DFT results

r2SCAN+rVV10 gives amorphous 36.1La2O3·54.4ZrO2·9.5TeO2 (remark: a learned potential made the glass) an electronic dielectric constant of 4.34 and a static dielectric constant of 23.8.
r2SCAN+rVV10 gives amorphous Sb28Se62Te10 (remark: a learned potential made the glass; this method failed its lab check; its conductivities tend to be low) a Allen-Feldman thermal conductivity (600 K) of 0.164 W/(m K).